First-principles data

Al5InPAs5 (R3, No. 146) by r²SCAN => electron band mass 0.32 m_e